Calculated properties

Pd8Ga2P (space group C2/m) | r2SCAN | CIE 1976 lightness 79 | a* 1 | CIE 1976 b* coordinate 5 | C*ab 5
ScAg2In (space group P63/mmc) | r2SCAN | CIE 1976 lightness 77 | a* -1 | CIE 1976 b* coordinate 2 | C*ab 3
HfZrMnIr (space group F-43m) | r2SCAN | CIE 1976 lightness 78 | a* -3 | CIE 1976 b* coordinate -2 | C*ab 3
AgSnTe2 (space group R-3m) | r2SCAN+rVV10 | CIE 1976 lightness 70 | a* 7 | CIE 1976 b* coordinate -20 | C*ab 22
Ba3Ir4In4 (space group I-43m) | r2SCAN | CIE 1976 lightness 71 | a* 9 | CIE 1976 b* coordinate 2 | C*ab 9
Sc4Pt3Cu (space group R-3m) | r2SCAN | CIE 1976 lightness 73 | a* 3 | CIE 1976 b* coordinate 30 | C*ab 31
ScZr6N8 (space group Fm-3m) | r2SCAN | CIE 1976 lightness 44 | a* 22 | CIE 1976 b* coordinate -17 | C*ab 27
CuAu6 (space group R-3m) | r2SCAN | CIE 1976 lightness 87 | a* 3 | CIE 1976 b* coordinate 16 | C*ab 16
Ba5Ga3Al2Sn (space group P-6m2) | r2SCAN | CIE 1976 lightness 76 | a* 1 | CIE 1976 b* coordinate 2 | C*ab 2
Li5Pd6Sn (space group Cmmm) | r2SCAN | CIE 1976 lightness 83 | a* 0.00 | CIE 1976 b* coordinate 5 | C*ab 5
BaRu2P2 (space group I4/mmm) | r2SCAN | CIE 1976 lightness 70 | a* 5 | CIE 1976 b* coordinate 2 | C*ab 5
Ta4AlP (space group P4/mcc) | r2SCAN | CIE 1976 lightness 79 | a* -1 | CIE 1976 b* coordinate 1 | C*ab 1
LaZn2 (space group Fd-3m) | r2SCAN | CIE 1976 lightness 86 | a* 2 | CIE 1976 b* coordinate 1 | C*ab 2
EuGe2 (space group Cmmm) | r2SCAN | CIE 1976 lightness 78 | a* -1 | CIE 1976 b* coordinate 3 | C*ab 4
SrIrAl9 (space group P63/mmc) | r2SCAN | CIE 1976 lightness 83 | a* 1 | CIE 1976 b* coordinate -1 | C*ab 1
Zr2ZnAl (space group I4/mmm) | r2SCAN | CIE 1976 lightness 75 | a* 3 | CIE 1976 b* coordinate 1 | C*ab 3
MgAu2Zn3 (space group Immm) | r2SCAN | CIE 1976 lightness 89 | a* -2 | CIE 1976 b* coordinate 3 | C*ab 3
TlCuTeSe3 (space group Cmcm) | r2SCAN+rVV10 | CIE 1976 lightness 77 | a* 1 | CIE 1976 b* coordinate 3 | C*ab 3
Ba2RhPtGa6 (space group R-3m) | r2SCAN | CIE 1976 lightness 80 | a* -3 | CIE 1976 b* coordinate 3 | C*ab 4
Ca4YS5 (space group I4/mmm) | r2SCAN | CIE 1976 lightness 34 | a* -2 | CIE 1976 b* coordinate -11 | C*ab 11
ScCd3 (space group P63/mmc) | r2SCAN | CIE 1976 lightness 78 | a* 1 | CIE 1976 b* coordinate 6 | C*ab 6
Nb4AlC2 (space group Cmcm) | r2SCAN | CIE 1976 lightness 77 | a* 1 | CIE 1976 b* coordinate 3 | C*ab 3
Sc5Ti (space group Cmmm) | r2SCAN | CIE 1976 lightness 73 | a* -2 | CIE 1976 b* coordinate 0.00 | C*ab 2
Ca2Pt3ZnSi4 (space group P-4m2) | r2SCAN | CIE 1976 lightness 80 | a* 3 | CIE 1976 b* coordinate 15 | C*ab 15
Y2FeRu3 (space group R-3m) | r2SCAN | CIE 1976 lightness 84 | a* 0.00 | CIE 1976 b* coordinate 4 | C*ab 4
TiNi7Sb2As2 (space group I4/mmm) | r2SCAN | CIE 1976 lightness 82 | a* 0.00 | CIE 1976 b* coordinate 5 | C*ab 5
Sc3AsTe2 (space group C2/c) | r2SCAN | CIE 1976 lightness 59 | a* -2 | CIE 1976 b* coordinate -6 | C*ab 6
Mg3NiAg2In3 (space group P-62m) | r2SCAN | CIE 1976 lightness 87 | a* -2 | CIE 1976 b* coordinate -3 | C*ab 4
FeNi (space group Pmma) | r2SCAN | CIE 1976 lightness 83 | a* -2 | CIE 1976 b* coordinate -1 | C*ab 2
Sc4SnC2Sb (space group P-6m2) | r2SCAN | CIE 1976 lightness 78 | a* 0.00 | CIE 1976 b* coordinate 8 | C*ab 8
CaZrNi2As2 (space group P63/mmc) | r2SCAN | CIE 1976 lightness 70 | a* 0.00 | CIE 1976 b* coordinate 4 | C*ab 4
LuHCl (space group R-3m) | r2SCAN+rVV10 | CIE 1976 lightness 60 | a* -5 | CIE 1976 b* coordinate -2 | C*ab 5